First-principles data

We ran r²SCAN on a neutral Mo-on-P antisite (site 3 of 6) in WMo3P6As2 in Cm (36-atom cell) and found that its average outward displacement of the defect's nearest neighbors is 0.117 Å and its maximum atomic displacement in the host lattice is 0.424 Å.

When the neutral Mn vacancy in Ca$_{2}$MnRh$_{3}$ in R-3m, no. 166 (36-atom supercell) is calculated with PBEsol, the average outward displacement of the defect's nearest neighbors is 0.059 Å and the maximum atomic displacement in the host lattice is 0.113 Å.

When the neutral As vacancy (site 2 of 4) in InGa$_{6}$As$_{7}$ in I-4m2, no. 119 (28-atom supercell) is calculated with r²SCAN, the average outward displacement of the defect's nearest neighbors is -0.078 Å and the maximum atomic displacement in the host lattice is 0.623 Å.

When the neutral Pt vacancy in W$_{2}$Ir$_{9}$Pt in P4/mmm, no. 123 (48-atom supercell) is calculated with r²SCAN, the average outward displacement of the defect's nearest neighbors is -0.029 Å and the maximum atomic displacement in the host lattice is 0.047 Å.

When the neutral La vacancy in La$_{3}$ScO in Pm-3m, no. 221 (35-atom supercell) is calculated with r²SCAN, the average outward displacement of the defect's nearest neighbors is 0.180 Å and the maximum atomic displacement in the host lattice is 0.185 Å.

When the neutral Ir vacancy (next to 12 Ir) in Ir$_{7}$Rh in Fm-3m, no. 225 (32-atom supercell) is calculated with r²SCAN, the average outward displacement of the defect's nearest neighbors is -0.011 Å and the maximum atomic displacement in the host lattice is 0.011 Å.

We ran r²SCAN on the neutral Se vacancy (next to 6 Sn) in InSn$_{3}$Se$_{4}$ in P4/mmm, no. 123 (32-atom supercell) and found that its average outward displacement of the defect's nearest neighbors is -0.093 Å and its maximum atomic displacement in the host lattice is 0.131 Å.

We ran r2SCAN+D3(BJ) on a neutral Pt-on-Se antisite (site 9 of 9) in VPt4SSe9 in P3m1 (45-atom cell) and found that its average outward displacement of the defect's nearest neighbors is -0.095 Å and its maximum atomic displacement in the host lattice is 0.241 Å.

When a neutral In vacancy in InSn3Te4 in P4/mmm (32-atom cell) is calculated with PBEsol, the average outward displacement of the defect's nearest neighbors is 0.074 Å and the maximum atomic displacement in the host lattice is 0.129 Å.

When a neutral La-on-Rh antisite (site 2 of 2) in LaRh2P2 in P3221 (30-atom cell) is calculated with r²SCAN, the average outward displacement of the defect's nearest neighbors is 0.220 Å and the maximum atomic displacement in the host lattice is 0.659 Å.

When the neutral Sr vacancy (10-fold site) in Sr$_{3}$Cr$_{2}$O$_{8}$ in C2, no. 5 (26-atom supercell) is calculated with r²SCAN (remark: doubtful: the cell, or its vacuum, may be too small for this result), the average outward displacement of the defect's nearest neighbors is 0.048 Å.

We ran r²SCAN on the neutral O vacancy (site 2 of 4) in Pb$_{2}$HfTiO$_{6}$ in Cm, no. 8 (30-atom supercell) and found that its average outward displacement of the defect's nearest neighbors is 0.049 Å and its maximum atomic displacement in the host lattice is 0.187 Å.